When the (100) surface of BaScSn [P4/nmm] (12.4 Å film) is calculated with DFT-r2SCAN, the average nearest-neighbor distance ⟨d_NN⟩ is 3.186 angstrom, the geometric slab thickness excluding atomic radii is 10.65 angstrom and the shortest interatomic distance d_min is 2.906 angstrom.